First-principles data

* InGaZnO4 (amorphous), H atom (neighbours In at 1.80 Å (which has 5 O), In at 2.25 Å (5 O), In at 2.35 Å (5 O); nearest O at 2.28 and 2.45 Å) at an O vacancy with one H 3.4 Å away (charge -1; as H on metal; the missing O was bonded to 3 In and 1 Ga; the metals nearest to the vacant site are Ga at 1.5 Å, Zn at 1.9 Å, Ga at 2.2 Å, Zn at 3.2 Å and Ga at 3.3 Å): r²SCAN (remark: such values missed their lab check, which had only other elements; a learned potential made the glass; metals trap two of the electrons, and in HSE06 such forms are almost never as stable as charge +1) ²H quadrupole coupling constant C_Q 0.041 MHz, quadrupolar asymmetry parameter η_Q 0.13